DFT results

With PBEsol ΔSCF on r2SCAN+rVV10 geometries, we obtain for a surface N atom (bonded to 3 Si, and to Al of the adsorbate; 0.1 Å below the adsorbate-free surface's top heavy atom) beside reacted AlMe2Cl (split into CH3Al (on N), CH3 (on Si) and Cl (on Si)) on pristine β-Si3N4(10-10) (coverage 0.76 per nm²) (remark: its lab check passed, but had no case like this; other products may be lower) a core-level N 1s binding energy (from the vacuum level of the adsorbate-free surface, calibrated to one measured line) of 404.28 eV and a core-level N 1s binding-energy shift (relative to the substrate's own line) of 0.62 eV.